Simulation summary

Compound  Space group  Functional  Average DOS within approximately ±0.4 eV of the Fermi level [states/eV per atom]  Voigt–Reuss–Hill shear modulus [GPa]  E_Hill [GPa]  ω_max(Γ) of the simulation cell [cm^-1]  Formation energy referenced to the I4mm phases of LaCoGe2Si and LaCoPb2Si [meV per atom]  VRH Poisson's ratio
La2Co2Pb3GeSi2  C2  PBEsol  0.417  43.87  112.2  393.5  24.5  0.279